PBE0-D3(BJ)/SMD//B3LYP-D4 with 12 explicit outer waters predicts that the aqueous-phase complex formation equilibrium [Ga(H2O)6]³⁺ + H3SiO4⁻ ⇄ [Ga(H3SiO4)(H2O)5]²⁺ + H2O (ligand, in any protonation state: silicate) (remark: the same calculation in ωB97M-V/SMD missed its lab check; the method's mean absolute error on like measurements is 2.2 log units) has a log10 of the association constant at 25 °C of 6.5.